DFT results

1. Lu4Ir7As6 (space group Im-3m): r²SCAN B0 178 GPa
2. (OF2)(PF5) (space group P-1): r²SCAN+rVV10 atomic volume 13.4 Å³/atom